First-principles data

* BLaPd3 [No. 221], on the lattice of EuPd3B: PBEsol+SOC theoretical band gap Eg 0.00 eV
* AgCu3Ni [No. 8]: r2SCAN theoretical band gap Eg 0.00 eV